Task: estimate the r2SCAN+rVV10 and r2SCAN result for cubic antiperovskite BiSr₃N.
Answer: scattering efficiency of the strongest Raman line 0 ×10⁻⁹ per cm per sr, sum of the scattering efficiencies of all Raman lines 0 ×10⁻⁹ per cm per sr and average electronic contribution to the dielectric constant 9.28